{"compound": "amorphous InGaZnO4 (a-InGaZnO4)", "system": "O atom (neighbours Ga at 1.85 Å (which has 4 O), Ga at 1.89 Å (4 O), Zn at 1.93 Å (4 O); 3.27 Å from the defect) at an O vacancy (charge +2; the missing O was bonded to 2 In and 1 Zn; nearest metals In at 2.2 Å, Ga at 2.4 Å, Zn at 2.7 Å, Ga at 3.0 Å and In at 3.0 Å)", "method": "r2SCAN meta-GGA", "remark": "not checked against measurements; a learned potential made the glass; without the cell's charged background, about 0.2 eV higher per unit of positive charge; with the core hole its sign may differ", "initial-state contribution to the O 1s binding energy shift from the average over O atoms in the defect-free film [eV]": -0.03, "ΔEB(O 1s, initial state) with respect to the same site in the defect-free cell [eV]": -0.61}